Simulation summary

| crystal | system | functional | remark | result |
|---|---|---|---|---|
| amorphous HfO2 film surface with an areal OH density of 6.7/nm² | reaction C2H6ClOSi* + H* → C2H7ClOSi at a full inhibitor layer of dichlorodimethylsilane (bound by SiMe2Cl2 + H* → SiC2H6Cl* + HCl; 3.3 per nm²), 1.19 nm² cell | optB88-vdW//r²SCAN+rVV10 | r2SCAN+rVV10 missed its lab check on layers' densities and losses; one patch of a glass that a learned potential made; the saddle may be that of another motion | energy barrier to reaction 0.58 eV; highest barrier measured from an on-path minimum 0.77 eV |
| clean TiN(100) | reaction [C6H6N]* + NiCp2 → C5H5* + [C6H6N]Ni(C5H5) (NiCp2 = bis(cyclopentadienyl)nickel) at a full inhibitor layer of aniline (bound by aniline → C6H6N* + ½ H2; 4.5 per nm²), 1.78 nm² cell | optB88-vdW//r²SCAN+rVV10 | not checked against measurements; a structure isn't fully relaxed; from a constrained structure, not a true saddle; its electronic state is in doubt | activation barrier from the adsorbed state 4.51 eV |
| amorphous SiO2 with 4.1 × 10¹⁴ F atoms/cm² | reaction RuCp2 → Ru(C5H5)* + C5H5* (opening one of the surface's Si-O bonds; RuCp2 = bis(cyclopentadienyl)ruthenium), 1.45 nm² cell | rev-vdW-DF2//r²SCAN+rVV10 | r2SCAN+rVV10 missed its lab check on barriers; one patch of a glass that a learned potential made; the slab has a lower form | activation barrier from the adsorbed state 3.38 eV; transition-state level, with the zero of energy at the separated reactants 2.84 eV |
| O-precovered Mo(110) (θ = 0.5 ML, threefold hollows, 2×1 structure) | reaction MoCl5 → MoCl4* + Cl* at a full inhibitor layer of butanethiol (bound by BuSH → C4H9S* + ½ H2; 5.0 per nm²), 1.82 nm² cell | rev-vdW-DF2//r²SCAN+rVV10 | not checked against measurements; from a constrained structure, not a true saddle; the adsorbed precursor is ionized, so this holds only at about one per cell | activation barrier from the adsorbed state 2.68 eV |
| 2×1 reconstruction of the Si0.5Ge0.5 (100) surface terminated with one hydrogen per dimerized atom | reaction Si-H* + Ru(dmbd)(CO)3 → Si-Ru(CO)3(dmbd·H)* (Ru(dmbd)(CO)3 = tricarbonyl(2,3-dimethylbutadiene)ruthenium), 1.22 nm² cell | ωB97M-V//r²SCAN+rVV10 | r2SCAN+rVV10 missed its lab check on barriers; one random arrangement of the alloy; the saddle may be that of another motion | activation barrier from the adsorbed state 1.56 eV; transition-state level, with the zero of energy at the separated reactants 0.86 eV |
| a-Si3N4 with an areal density of 4.3 per nm² for NH2 and 4.3 per nm² for NH | reaction C4H7O2* + H2O → nPrCOOH + OH* at a full inhibitor layer of butanoic acid (bound by nPrCOOH + NH2* → C4H7O2* + NH3; 4.3 per nm²), 1.16 nm² cell | ωB97M-V//r²SCAN+rVV10 | r2SCAN+rVV10 missed its lab check on layers' densities and losses; a higher saddle may lie on the way; a lower path may exist; an unconfirmed saddle; its edge-sharing tetrahedra may be unusually reactive; one patch of a glass that a learned potential made; the slab has a lower form | activation barrier from the adsorbed state 1.00 eV; transition-state level, with the zero of energy at the separated reactants 0.37 eV |
| Cl(0.5 ML, fourfold hollow)/Cu(100) in a c(2×2) structure | reaction RuO4 → RuO3(Cl)* + O* (insertion of its Ru=O into the surface's bond to Cl, with what it took from the surface in brackets, in which further bonds part too), 1.01 nm² cell | RPBE//r²SCAN+rVV10 | r2SCAN+rVV10 missed its lab check on barriers; a higher saddle may lie on the way; the saddle may be that of another motion | activation barrier from the adsorbed state 2.72 eV; transition-state level, with the zero of energy at the separated reactants 2.93 eV |
| amorphous Al2O3 with 7.2 × 10¹⁴ F atoms/cm² | reaction RuCp2 → Ru(C5H5)* + C5H5* (RuCp2 = bis(cyclopentadienyl)ruthenium), 1.11 nm² cell | ωB97M-V//r²SCAN+rVV10 | r2SCAN+rVV10 missed its lab check on barriers; a lower path may exist; a structure isn't fully relaxed; one patch of a glass that a learned potential made; the slab has a lower form | activation barrier from the adsorbed state 3.27 eV; transition-state level, with the zero of energy at the separated reactants 2.21 eV |